| Crystal | Case | Theory | Remark | IAO-derived net atomic charge q(O) in the ground state [e] |
|---|---|---|---|---|
| (111)Si/SiO₂ structure | O atom (bonded to 2 Si at 1.59 to 1.68 Å with an angle of 148°; 1.6 Å from the defect's centre; 2.0 Å into the amorphous SiO2 from the interface) at a Si dangling bond (backed by two O and one Si) (charge +1; 1.2 Å into the amorphous SiO2 from the interface) in a stack | HSE06 | one small model of the interface | -0.87 |